DFT results

Q: What does PBEsol + transition-state theory with r2SCAN vibrations give for V_Si at the Si/W-terminated C11b WSi2(110) surface (ideal cut) (remark: the same calculation in r2SCAN missed its lab check on pure metals' adatoms; this ideal face wouldn't be stable in equilibrium)?
A: The log10 of the defect's own diffusion coefficient in cm²/s at 300 °C (along [-110]) is -8.4.

Task: estimate the r2SCAN+rVV10 result for t-Hf0.25Zr0.75O2:Al (P42/nmc) with 12.5% Al on the cation sublattice and 3.12% charge-compensating V_O on the O sublattice (stress-free, one quasi-random Zr21Hf7Al4O62 cell) (remark: the tetragonal cell is distorted, and is tetragonal only on average).
Answer: volume per cation site 32.84 Å³

Task: estimate the r2SCAN+rVV10//rev-vdW-DF2 result for Al(CH3)3* → Al(CH3)2* + CH3* on Al/Al3Ta(110) (Al-terminated substrate, 17.2 added Al/nm²) (1.4 nm² cell) (remark: the same calculation in rev-vdW-DF2 missed its lab check on clean surfaces' barriers; the surface itself rearranges).
Answer: activation barrier from the adsorbed reactant 0.31 eV, reverse activation barrier from the separately adsorbed products 0.31 eV and energy of the transition state relative to the gas-phase reactant -0.41 eV

Q: What does RPBE on r2SCAN geometries give for vacancy-assisted Sn migration in NbN in P-6m2, no. 187 (on Nb's site, paired with a vacancy of Nb, rich limits set by the pure elements or spontaneous vacancies, ignoring other compounds) (remark: the same calculation in r2SCAN missed its lab check; diffusion in real samples may be far faster)?
A: The activation energy of diffusion with equilibrium vacancies (Nb-rich) is 5.77 eV and the activation energy of diffusion with equilibrium vacancies (N-rich) is 3.86 eV.

Task: estimate the ωB97M-V/SMD//B3LYP-D4 result for the oxidation of the Cd–Se bond in the CdSe cluster model Cd(OH)(H2O)2-SeH by Br2 in aqueous solution (3 further explicit waters, etchant at 1 mol/L, multistep oxidation) (remark: this method missed its lab check; no saddle was found, so a constrained structure stands in for it; includes the metal's uptake of water; the metal may hold too few waters).
Answer: Gibbs energy of the first transition state relative to the separated reactants (Se-Br forms, 25 °C) 11.3 kJ/mol and Gibbs energy of the third transition state relative to the separated reactants (Se-Br forms, 25 °C) -81.2 kJ/mol

Task: estimate the ωB97M-V//ωB97X-D3(BJ) result for the gas-phase dissociative electron attachment e⁻ + GeCpCl3 → GeCpCl2⁻ + Cl (remark: not checked against measurements).
Answer: thermochemical threshold energy at 0 K 0.44 eV

Task: estimate the r2SCAN on r2SCAN+rVV10 geometries result for a surface Hf atom (bonded to 4 O, 2 F and H; 1.1 Å below the adsorbate-free surface's top heavy atom) beside intact adsorbed GeH4 on HfO2(001) (monoclinic, fluorinated, bridging F: 7.6 nm⁻²) (coverage 0.95 per nm²) (remark: one of several forms of this termination; the surface is metastable, as it has a lower form).
Answer: Bader charge of Hf (ground state) 2.63 e and Bader charge of Hf (with the core hole, counting its charge) 2.79 e

Task: estimate the PBEsol (partly with r2SCAN force constants) + T-matrix and Boltzmann transport result for Zn-site Ga in ZnSe (charge +1, no free-carrier scattering, 1e20 defects/cm³) (remark: the same calculation in r2SCAN missed its lab check on dopants that give free carriers; the defect's scattering is probably a little low).
Answer: mean phonon-defect scattering rate (0.5 THz) 0.0088 ns⁻¹, mean phonon-defect scattering rate (1 THz) 0.13 ns⁻¹, mean phonon-defect scattering rate (1.5 THz) 1.9 ns⁻¹, mean phonon-defect scattering rate (2 THz) 19 ns⁻¹ and mean phonon-defect scattering rate (3 THz) 21 ns⁻¹